Relaxed structures from a DFT study of CoCp(CO)2 adsorbed on fluorinated bixbyite Y2O3(111), with 3.1 bridging F per nm²

They can include metastable forms and reference structures, such as a clean host or a free molecule. Learned potentials proposed many of the starting structures, and made any amorphous part.

A slab (C7CoF12H5O68Y48), relaxed in r2SCAN+rVV10 with the first 43 atoms held:
141
Lattice="14.9658 0 0 -7.4829 12.9608 0 0 0 30" pbc="T T F"
F 4.047 0.017 5.001
F 12.923 3.493 5
F 5.474 9.456 5.006
F 0.049 6.609 5.212
F -1.782 9.61 5.212
F 1.732 9.696 5.212
O 3.622 6.319 5.573
O -3.82 6.661 5.574
O 0.197 12.935 5.573
O 10.936 0.109 5.799
O 9.258 3.16 5.781
O 2.113 3.43 5.799
O 5.593 3.358 5.781
O 7.597 6.435 5.781
O 9.4 9.412 5.8
Y -1.974 5.538 6.064
Y 3.67 8.479 6.064
Y -1.698 11.896 6.064
Y 3.773 2.04 6.223
Y 7.346 2.067 6.154
Y 11.31 2.242 6.223
Y 9.499 5.325 6.154
Y 5.602 5.561 6.154
Y 7.366 8.671 6.223
Y 0 8.637 6.348
Y 1.764 5.469 6.401
Y -3.626 8.694 6.401
Y 1.86 11.75 6.401
Y 0.272 2.369 6.498
Y -5.563 11.536 6.499
Y 5.291 12.004 6.497
O 1.866 0.789 6.745
O 13.347 1.215 6.743
O 7.237 10.947 6.746
O 5.519 0.789 7.097
O 11.52 4.381 7.097
O -0.263 4.499 7.071
O 5.409 7.783 7.095
O 3.713 10.479 7.072
O -3.451 10.934 7.072
O -1.658 7.551 7.281
O 1.77 7.746 7.28
O -0.112 10.617 7.281
O 7.581 2.318 8.297
O 5.697 5.229 8.294
O 9.161 5.391 8.289
O 7.753 8.586 8.45
O 11.046 1.946 8.454
O 3.645 2.415 8.463
O 2.032 5.153 8.617
O -4.039 8.623 8.613
O 1.992 12.155 8.62
O 0.26 2.137 8.724
O -5.736 11.662 8.727
O 5.49 12.099 8.72
Y 2.118 0.926 9.083
Y 13.101 1.359 9.09
Y 7.226 10.656 9.095
Y 5.64 1.346 9.188
Y 11.001 4.21 9.181
Y 5.819 7.407 9.183
Y 0.01 4.33 9.303
Y 7.483 4.318 9.347
Y -3.721 10.769 9.315
Y 3.71 10.787 9.315
Y 9.153 1.237 9.441
Y 9.322 7.301 9.421
Y 3.967 4.43 9.453
Y 1.869 7.298 9.523
Y -2.113 7.684 9.501
Y 0.221 10.963 9.53
O -0.245 6.485 9.899
O 1.938 9.524 9.922
O -1.737 9.89 9.886
O 4.042 0.002 10.029
O 12.949 3.475 9.992
O 5.477 9.458 9.985
O 11.302 6.208 10.149
O 7.207 0.104 10.198
O 3.931 6.681 10.164
O 5.777 3.235 10.357
O 9.293 3.405 10.36
O 7.376 6.325 10.361
O 13.216 0.873 11.319
O 1.677 1.057 11.346
O 7.615 10.983 11.321
O 9.615 0.872 11.536
O 0.292 4.141 11.53
O 3.448 4.248 11.549
O 9.426 7.86 11.483
O 3.77 11.12 11.518
O -3.962 10.652 11.594
O 1.64 7.418 11.807
O -1.879 7.809 11.838
O 0.162 10.763 11.825
Y -0.232 6.272 12.141
Y -1.737 3.165 12.198
Y 2.122 9.628 12.213
Y 5.595 9.846 12.189
Y -1.903 9.936 12.179
Y -3.963 12.918 12.173
Y 7.473 12.942 12.262
Y 7.777 0.047 12.417
Y 3.635 6.415 12.397
Y -3.787 6.573 12.385
Y 11.366 0.143 12.545
Y 9.412 3.107 12.51
Y 5.474 3.33 12.506
Y 7.615 6.576 12.509
Y 9.164 9.679 12.538
Y 1.972 3.105 12.562
O 7.408 2.267 12.783
O -2.096 5.199 12.795
O 3.998 8.549 12.8
O 9.378 5.29 12.871
O 5.698 5.493 12.872
O 3.83 1.933 13.037
O 7.27 8.673 13.041
O 11.393 2.308 13.055
O -1.992 12.15 13.155
F -0.032 2.022 13.393
F 5.765 11.891 13.404
F -5.707 11.986 13.406
F 2.132 11.995 13.504
F 1.965 5.166 13.592
F -4.21 8.454 13.632
O 0.643 9.024 14.17
C -1.326 11.9 14.315
C -0.331 9.552 14.614
O -0.453 12.721 14.627
Co -1.645 10.331 15.276
H -4.526 10.613 15.263
H -3.454 8.232 15.931
C -3.658 10.443 15.879
C -3.109 9.198 16.261
H -3.023 12.528 16.397
C -2.871 11.465 16.505
C -2.001 9.449 17.128
C -1.863 10.852 17.297
H -1.363 8.696 17.564
H -1.11 11.363 17.874

A slab (C7CoF12H5O68Y48), relaxed in r2SCAN+rVV10 with the first 43 atoms held:
141
Lattice="14.9658 0 0 -7.4829 12.9608 0 0 0 30" pbc="T T F"
F 4.047 0.017 5.001
F 12.923 3.493 5
F 5.474 9.456 5.006
F 0.049 6.609 5.212
F -1.782 9.61 5.212
F 1.732 9.696 5.212
O 3.622 6.319 5.573
O -3.82 6.661 5.574
O 0.197 12.935 5.573
O 10.936 0.109 5.799
O 9.258 3.16 5.781
O 2.113 3.43 5.799
O 5.593 3.358 5.781
O 7.597 6.435 5.781
O 9.4 9.412 5.8
Y -1.974 5.538 6.064
Y 3.67 8.479 6.064
Y -1.698 11.896 6.064
Y 3.773 2.04 6.223
Y 7.346 2.067 6.154
Y 11.31 2.242 6.223
Y 9.499 5.325 6.154
Y 5.602 5.561 6.154
Y 7.366 8.671 6.223
Y 0 8.637 6.348
Y 1.764 5.469 6.401
Y -3.626 8.694 6.401
Y 1.86 11.75 6.401
Y 0.272 2.369 6.498
Y -5.563 11.536 6.499
Y 5.291 12.004 6.497
O 1.866 0.789 6.745
O 13.347 1.215 6.743
O 7.237 10.947 6.746
O 5.519 0.789 7.097
O 11.52 4.381 7.097
O -0.263 4.499 7.071
O 5.409 7.783 7.095
O 3.713 10.479 7.072
O -3.451 10.934 7.072
O -1.658 7.551 7.281
O 1.77 7.746 7.28
O -0.112 10.617 7.281
O 7.573 2.328 8.31
O 5.691 5.231 8.322
O 9.151 5.406 8.313
O 11.03 1.943 8.46
O 3.648 2.439 8.469
O 7.764 8.569 8.467
O 2.045 5.155 8.622
O -4.04 8.614 8.614
O 1.999 12.152 8.614
O 0.245 2.14 8.709
O -5.746 11.669 8.711
O 5.505 12.103 8.711
Y 2.114 0.937 9.089
Y 13.093 1.364 9.088
Y 7.237 10.656 9.085
Y 5.631 1.342 9.18
Y 10.975 4.201 9.197
Y 5.827 7.4 9.205
Y -0.004 4.325 9.282
Y -3.732 10.791 9.283
Y 3.737 10.805 9.287
Y 7.484 4.319 9.39
Y 9.139 1.228 9.477
Y 3.963 4.443 9.506
Y 1.878 7.301 9.503
Y 9.342 7.304 9.468
Y -2.087 7.693 9.502
Y 0.235 10.937 9.502
O -0.21 6.485 9.879
O 1.986 9.527 9.884
O -1.747 9.915 9.874
O 4.027 0.017 9.982
O 12.927 3.477 9.983
O 5.488 9.46 9.978
O 11.339 6.218 10.148
O 7.201 0.052 10.161
O 3.919 6.688 10.205
O 5.756 3.223 10.4
O 9.268 3.376 10.393
O 7.373 6.329 10.45
O 13.189 0.873 11.321
O 1.642 1.106 11.322
O 7.624 11.004 11.306
O 0.273 4.081 11.466
O -4.035 10.666 11.49
O 3.799 11.14 11.492
O 9.553 0.823 11.575
O 9.503 7.875 11.564
O 3.466 4.295 11.653
O 1.61 7.509 11.847
O -1.796 7.817 11.825
O 0.197 10.635 11.819
Y -0.199 6.216 12.127
Y 2.19 9.702 12.129
Y -1.956 10.016 12.116
Y 14.961 0.005 12.247
Y -1.766 3.15 12.185
Y 5.637 9.855 12.175
Y -3.876 12.874 12.177
Y -3.67 6.602 12.374
Y 0.099 12.879 12.382
Y 11.323 0.14 12.546
Y 5.421 3.174 12.532
Y 3.463 6.47 12.465
Y 9.202 9.768 12.532
Y 9.36 3.048 12.585
Y 1.925 3.085 12.551
Y 7.843 6.64 12.589
O 9.543 5.278 12.733
O 7.307 2.118 12.801
O -2.041 5.193 12.814
O 4.019 8.574 12.807
O -1.946 12.154 12.804
O 11.366 2.293 13.049
O 5.897 5.397 12.973
O 7.327 8.733 13.034
O 3.765 1.922 13.057
F -0.06 2.03 13.401
F 5.763 11.887 13.393
F -5.696 11.993 13.396
F 1.61 5.263 13.467
F -3.872 8.764 13.537
F 2.05 11.886 13.514
C 5.623 5.672 14.297
O 4.391 5.8 14.523
O 8.609 3.638 14.954
C 7.926 4.579 15.123
Co 6.979 5.909 15.527
H 5.634 8.348 15.504
H 8.32 8.431 15.576
C 6.271 7.741 16.128
C 7.692 7.765 16.145
C 8.122 6.753 17.046
C 5.826 6.743 17.059
H 4.799 6.467 17.234
H 9.147 6.485 17.253
C 6.965 6.135 17.621
H 6.972 5.32 18.328

A slab (C7CoF12H5O68Y48), relaxed in r2SCAN+rVV10 with the first 43 atoms held:
141
Lattice="14.9658 0 0 -7.4829 12.9608 0 0 0 30" pbc="T T F"
F 4.047 0.017 5.001
F 12.923 3.493 5
F 5.474 9.456 5.006
F 0.049 6.609 5.212
F -1.782 9.61 5.212
F 1.732 9.696 5.212
O 3.622 6.319 5.573
O -3.82 6.661 5.574
O 0.197 12.935 5.573
O 10.936 0.109 5.799
O 9.258 3.16 5.781
O 2.113 3.43 5.799
O 5.593 3.358 5.781
O 7.597 6.435 5.781
O 9.4 9.412 5.8
Y -1.974 5.538 6.064
Y 3.67 8.479 6.064
Y -1.698 11.896 6.064
Y 3.773 2.04 6.223
Y 7.346 2.067 6.154
Y 11.31 2.242 6.223
Y 9.499 5.325 6.154
Y 5.602 5.561 6.154
Y 7.366 8.671 6.223
Y 0 8.637 6.348
Y 1.764 5.469 6.401
Y -3.626 8.694 6.401
Y 1.86 11.75 6.401
Y 0.272 2.369 6.498
Y -5.563 11.536 6.499
Y 5.291 12.004 6.497
O 1.866 0.789 6.745
O 13.347 1.215 6.743
O 7.237 10.947 6.746
O 5.519 0.789 7.097
O 11.52 4.381 7.097
O -0.263 4.499 7.071
O 5.409 7.783 7.095
O 3.713 10.479 7.072
O -3.451 10.934 7.072
O -1.658 7.551 7.281
O 1.77 7.746 7.28
O -0.112 10.617 7.281
O 7.575 2.328 8.291
O 5.697 5.234 8.295
O 9.162 5.403 8.292
O 11.049 1.953 8.451
O 3.65 2.413 8.457
O 7.746 8.59 8.455
O 2.028 5.142 8.614
O -4.04 8.631 8.618
O 2.013 12.148 8.611
O 0.253 2.143 8.722
O -5.743 11.661 8.727
O 5.496 12.101 8.721
Y 2.117 0.928 9.097
Y 13.099 1.363 9.095
Y 7.231 10.659 9.097
Y 5.639 1.331 9.183
Y 10.996 4.22 9.186
Y 5.805 7.413 9.188
Y 0.001 4.323 9.307
Y 7.479 4.322 9.344
Y -3.73 10.787 9.317
Y 3.732 10.804 9.309
Y 9.156 1.239 9.423
Y 3.971 4.414 9.441
Y 9.317 7.31 9.43
Y 1.86 7.257 9.506
Y -2.126 7.71 9.515
Y 0.266 10.951 9.503
O -0.267 6.494 9.884
O 1.986 9.48 9.865
O -1.711 9.936 9.891
O 4.031 0 9.996
O 12.946 3.478 9.987
O 5.471 9.473 9.998
O 7.226 0.069 10.147
O 11.294 6.227 10.152
O 3.918 6.667 10.161
O 5.792 3.217 10.366
O 9.28 3.414 10.361
O 7.366 6.335 10.364
O 13.2 0.88 11.33
O 1.656 1.082 11.333
O 7.605 10.982 11.331
O 9.591 0.876 11.491
O 3.446 4.219 11.521
O 9.418 7.863 11.505
O 0.274 4.16 11.553
O -3.983 10.624 11.585
O 3.719 11.117 11.569
O 0.301 10.697 11.85
O 1.613 7.381 11.851
O -1.909 7.865 11.865
Y -0.313 6.271 12.126
Y 2.199 9.531 12.099
Y -1.839 10.083 12.126
Y -1.754 3.155 12.192
Y 5.613 9.861 12.205
Y -3.859 12.897 12.192
Y 7.483 12.957 12.262
Y 7.637 0.016 12.379
Y 3.651 6.353 12.401
Y 11.149 6.601 12.39
Y 9.376 3.083 12.51
Y 5.457 3.304 12.514
Y 7.601 6.578 12.514
Y 9.156 9.697 12.544
Y 11.295 0.179 12.565
Y 1.972 3.083 12.562
O -2.166 5.189 12.743
O 4.053 8.49 12.764
O -1.893 12.229 12.796
O 7.376 2.22 12.877
O 9.352 5.285 12.878
O 5.7 5.464 12.883
O 3.812 1.95 13.076
O 11.364 2.328 13.06
O 7.265 8.679 13.064
F -0.048 2.023 13.408
F 5.748 11.903 13.406
F -5.684 11.976 13.413
F 2.131 5.087 13.671
F -4.257 8.479 13.753
F 1.962 12.494 13.753
O 1.716 9.835 14.639
H -3.43 10.712 14.564
O -0.557 6.913 14.651
C -0.806 7.983 15.018
C 0.621 9.835 15.014
H -1.487 12.367 15.341
C -2.805 10.596 15.433
Co -0.977 9.588 15.554
C -1.792 11.476 15.867
H -3.512 8.657 16.264
C -2.861 9.512 16.36
C -1.243 10.957 17.094
C -1.915 9.758 17.408
H -0.433 11.4 17.653
H -1.717 9.114 18.25

A slab (C7CoF12H5O68Y48), relaxed in r2SCAN+rVV10 with the first 43 atoms held:
141
Lattice="14.9658 0 0 -7.4829 12.9608 0 0 0 30" pbc="T T F"
F 4.047 0.017 5.001
F 12.923 3.493 5
F 5.474 9.456 5.006
F 0.049 6.609 5.212
F -1.782 9.61 5.212
F 1.732 9.696 5.212
O 3.622 6.319 5.573
O -3.82 6.661 5.574
O 0.197 12.935 5.573
O 10.936 0.109 5.799
O 9.258 3.16 5.781
O 2.113 3.43 5.799
O 5.593 3.358 5.781
O 7.597 6.435 5.781
O 9.4 9.412 5.8
Y -1.974 5.538 6.064
Y 3.67 8.479 6.064
Y -1.698 11.896 6.064
Y 3.773 2.04 6.223
Y 7.346 2.067 6.154
Y 11.31 2.242 6.223
Y 9.499 5.325 6.154
Y 5.602 5.561 6.154
Y 7.366 8.671 6.223
Y 0 8.637 6.348
Y 1.764 5.469 6.401
Y -3.626 8.694 6.401
Y 1.86 11.75 6.401
Y 0.272 2.369 6.498
Y -5.563 11.536 6.499
Y 5.291 12.004 6.497
O 1.866 0.789 6.745
O 13.347 1.215 6.743
O 7.237 10.947 6.746
O 5.519 0.789 7.097
O 11.52 4.381 7.097
O -0.263 4.499 7.071
O 5.409 7.783 7.095
O 3.713 10.479 7.072
O -3.451 10.934 7.072
O -1.658 7.551 7.281
O 1.77 7.746 7.28
O -0.112 10.617 7.281
O 7.581 2.318 8.297
O 5.697 5.229 8.294
O 9.161 5.391 8.289
O 7.753 8.586 8.45
O 11.046 1.946 8.454
O 3.646 2.415 8.463
O 2.033 5.153 8.617
O -4.039 8.623 8.613
O 1.992 12.155 8.62
O 0.26 2.137 8.724
O -5.736 11.662 8.727
O 5.491 12.099 8.72
Y 2.118 0.926 9.083
Y 13.101 1.359 9.09
Y 7.226 10.656 9.094
Y 5.641 1.345 9.188
Y 11.001 4.21 9.181
Y 5.819 7.407 9.183
Y 0.01 4.33 9.303
Y 7.483 4.318 9.346
Y -3.721 10.769 9.315
Y 3.711 10.787 9.315
Y 9.153 1.237 9.441
Y 9.322 7.301 9.421
Y 3.967 4.43 9.453
Y 1.869 7.298 9.523
Y -2.113 7.683 9.501
Y 0.221 10.962 9.53
O -0.245 6.485 9.899
O 1.939 9.524 9.922
O -1.736 9.89 9.886
O 4.042 0.002 10.029
O 12.949 3.475 9.992
O 5.477 9.458 9.985
O 11.302 6.207 10.149
O 7.206 0.104 10.199
O 3.931 6.681 10.164
O 5.778 3.235 10.358
O 9.293 3.405 10.36
O 7.376 6.325 10.361
O 13.216 0.872 11.319
O 1.678 1.057 11.346
O 7.615 10.983 11.321
O 9.614 0.872 11.536
O 0.292 4.141 11.53
O 3.448 4.247 11.549
O 9.426 7.86 11.483
O 3.77 11.12 11.518
O -3.963 10.653 11.593
O 1.64 7.418 11.806
O -1.879 7.808 11.837
O 0.162 10.763 11.825
Y -0.232 6.272 12.141
Y -1.737 3.165 12.198
Y 2.123 9.628 12.213
Y 5.595 9.846 12.188
Y -1.903 9.935 12.179
Y -3.962 12.918 12.173
Y 7.473 12.942 12.262
Y 7.777 0.046 12.418
Y 3.635 6.414 12.396
Y -3.786 6.573 12.384
Y 11.366 0.143 12.545
Y 9.411 3.107 12.51
Y 5.474 3.33 12.506
Y 7.615 6.576 12.509
Y 9.164 9.68 12.537
Y 1.972 3.105 12.562
O 7.408 2.266 12.785
O -2.096 5.199 12.796
O 3.999 8.549 12.8
O 9.378 5.29 12.872
O 5.698 5.493 12.872
O 3.831 1.933 13.037
O 7.27 8.673 13.041
O 11.394 2.308 13.055
O -1.994 12.147 13.157
F -0.032 2.022 13.393
F 5.765 11.891 13.404
F -5.707 11.986 13.406
F 2.132 11.995 13.504
F 1.964 5.167 13.591
F -4.207 8.457 13.629
O 0.648 9.022 14.17
C -1.326 11.896 14.317
C -0.327 9.549 14.613
O -0.452 12.717 14.628
Co -1.641 10.325 15.277
H -4.517 10.643 15.276
H -3.474 8.24 15.913
C -3.65 10.453 15.887
C -3.116 9.197 16.253
H -2.987 12.525 16.429
C -2.849 11.458 16.524
C -2.001 9.425 17.119
C -1.846 10.823 17.305
H -1.372 8.658 17.543
H -1.084 11.317 17.885

A slab (C7CoF12H5O68Y48), relaxed in r2SCAN+rVV10 with the first 43 atoms held:
141
Lattice="14.9658 0 0 -7.4829 12.9608 0 0 0 30" pbc="T T F"
F 4.047 0.017 5.001
F 12.923 3.493 5
F 5.474 9.456 5.006
F 0.049 6.609 5.212
F -1.782 9.61 5.212
F 1.732 9.696 5.212
O 3.622 6.319 5.573
O -3.82 6.661 5.574
O 0.197 12.935 5.573
O 10.936 0.109 5.799
O 9.258 3.16 5.781
O 2.113 3.43 5.799
O 5.593 3.358 5.781
O 7.597 6.435 5.781
O 9.4 9.412 5.8
Y -1.974 5.538 6.064
Y 3.67 8.479 6.064
Y -1.698 11.896 6.064
Y 3.773 2.04 6.223
Y 7.346 2.067 6.154
Y 11.31 2.242 6.223
Y 9.499 5.325 6.154
Y 5.602 5.561 6.154
Y 7.366 8.671 6.223
Y 0 8.637 6.348
Y 1.764 5.469 6.401
Y -3.626 8.694 6.401
Y 1.86 11.75 6.401
Y 0.272 2.369 6.498
Y -5.563 11.536 6.499
Y 5.291 12.004 6.497
O 1.866 0.789 6.745
O 13.347 1.215 6.743
O 7.237 10.947 6.746
O 5.519 0.789 7.097
O 11.52 4.381 7.097
O -0.263 4.499 7.071
O 5.409 7.783 7.095
O 3.713 10.479 7.072
O -3.451 10.934 7.072
O -1.658 7.551 7.281
O 1.77 7.746 7.28
O -0.112 10.617 7.281
O 7.579 2.318 8.298
O 5.698 5.229 8.298
O 9.166 5.404 8.297
O 11.037 1.953 8.454
O 3.651 2.417 8.464
O 7.757 8.58 8.455
O 2.04 5.149 8.615
O -4.037 8.62 8.619
O 2.002 12.157 8.616
O 0.255 2.141 8.719
O -5.744 11.664 8.722
O 5.494 12.103 8.719
Y 2.12 0.929 9.088
Y 13.094 1.368 9.079
Y 7.226 10.652 9.092
Y 5.636 1.321 9.205
Y 10.991 4.213 9.184
Y 5.823 7.406 9.184
Y 0.01 4.327 9.296
Y 7.482 4.318 9.342
Y -3.738 10.79 9.315
Y 3.723 10.79 9.312
Y 9.144 1.235 9.451
Y 3.972 4.421 9.456
Y 1.878 7.29 9.515
Y 9.327 7.308 9.452
Y -2.113 7.678 9.494
Y 0.247 10.967 9.513
O -0.236 6.487 9.89
O 1.965 9.509 9.897
O -1.737 9.9 9.887
O 4.016 0.004 10.026
O 12.944 3.489 9.984
O 5.474 9.454 9.985
O 7.229 0.091 10.204
O 11.308 6.212 10.168
O 3.935 6.675 10.169
O 5.794 3.22 10.373
O 9.279 3.407 10.373
O 7.381 6.329 10.373
O 13.178 0.893 11.3
O 1.639 1.085 11.338
O 7.6 10.973 11.306
O 9.604 0.872 11.541
O 0.282 4.141 11.52
O 9.443 7.857 11.534
O 3.762 11.116 11.526
O 3.447 4.246 11.55
O -3.976 10.649 11.574
O 1.642 7.426 11.823
O -1.841 7.826 11.831
O 0.213 10.726 11.776
Y -0.219 6.257 12.13
Y -1.887 9.954 12.09
Y -1.751 3.178 12.191
Y 2.152 9.602 12.183
Y 5.612 9.845 12.189
Y -4.044 12.91 12.236
Y 7.438 12.949 12.229
Y 3.651 6.398 12.397
Y -3.77 6.595 12.405
Y 11.368 0.162 12.53
Y 9.393 3.095 12.522
Y 5.473 3.3 12.515
Y 7.623 6.575 12.521
Y 0.31 12.934 12.463
Y 1.959 3.107 12.56
Y 9.186 9.702 12.579
O -2.086 5.214 12.8
O 4.022 8.531 12.799
O -1.878 12.288 12.794
O 7.406 2.197 12.904
O 9.39 5.291 12.888
O 5.708 5.467 12.881
O 3.807 1.955 13.046
O 11.378 2.326 13.06
O 7.284 8.677 13.056
F -0.066 2.028 13.378
F 5.749 11.899 13.39
F -5.854 11.97 13.372
F 1.935 5.183 13.574
F -4.01 8.588 13.591
F 2.174 12.083 13.579
C -2.135 12.029 14.115
O 0.621 9.443 14.24
O -3.345 12.044 14.405
C 0.021 10.403 14.611
Co -0.709 11.753 15.276
H 8.106 1.329 15.411
H 5.461 1.197 15.863
C 7.604 0.567 15.987
C 6.202 0.515 16.252
H 1.746 12.129 16.597
C 0.706 12.413 16.64
C -1.554 12.361 17.107
C -0.329 11.7 17.333
H -2.527 12.06 17.458
H -0.189 10.796 17.905
